Computed values

## MgNa2Cl4 in Pbam
PBE results
mean atomic volume: 23 Å³ per atom

## ordered Ba0.5Ca0.5 in Fd-3m
r²SCAN results
mean atomic volume: 52 Å³ per atom

## ZrAg2BaSe4 in P2
r²SCAN results
mean atomic volume: 31 Å³ per atom

## Sc5LiS8 in P-1
r²SCAN results
mean atomic volume: 21 Å³ per atom

## sulvanite Cu3NbTe4 in P-43m
r²SCAN+D4 results
mean atomic volume: 26 Å³ per atom

## AgMgSc in P-62m
PBE results
mean atomic volume: 21 Å³ per atom

## OsWB8 in Pmma
PBE results
mean atomic volume: 8 Å³ per atom

## ordered Cs0.5Rb0.5CrCl3 in Cc
r²SCAN+rVV10 results
mean atomic volume: 26 Å³ per atom